{"compound": "Pr2SeH4", "space_group": "R-3m, No. 166", "method": "MACE-MPA-0 (machine-learned potential)", "elastic constant C44 [GPa]": 34.82, "Poisson's ratio (Hill average)": 0.233, "longitudinal speed of sound in a polycrystal [km/s]": 4.843, "transverse speed of sound in a polycrystal [km/s]": 2.856, "elastic Debye temperature [K]": 384.4}
{"compound": "hafnium zirconium oxide Hf3ZrO8", "space_group": "Amm2, No. 38", "method": "GW (G0W0 from HSE06)", "calculated smallest direct gap [eV]": 6.624}
{"compound": "iridium rhodium germanide IrRhGe4", "space_group": "P4/mmm, No. 123", "system": "cell parameters taken from IrRhSn4", "method": "LDA", "density of states within about 0.2 eV of the Fermi level [states/eV per atom]": 0.532}
{"compound": "NbRu2Al", "space_group": "P4/mmm", "method": "rSCAN", "remark": "doubtful: it includes the strain energy of another functional's geometry", "formation energy [eV per atom]": -0.64}
{"compound": "MnGaGe", "space_group": "P4/nmm", "method": "WC", "volume [Å³ per atom]": 14.6}
{"compound": "thallium yttrium bismuth sulfide Tl2YBiS4", "space_group": "P2/m, No. 10", "method": "PBEsol", "formation energy [eV per atom]": -0.97}
{"compound": "silver tin selenide Ag2SnSe3", "space_group": "Cmc2_1, No. 36", "experiment": "Ag2SnSe3 (cubic): density = 7.02 g/cm³ (synthesized at 6.5 GPa and 1000 C)", "method": "PBEsol", "lattice constant a [Å]": 12.65, "lattice constant b [Å]": 7.336, "lattice constant c [Å]": 6.973, "density [g/cm³]": 5.863, "mean distance to the nearest neighbour [Å]": 2.563}
{"compound": "Ag-Zn compound AgZn5", "space_group": "Cmmm, No. 65", "method": "LDA", "transverse speed of sound in a polycrystal [km/s]": 1.782, "elastic Debye temperature [K]": 252.7}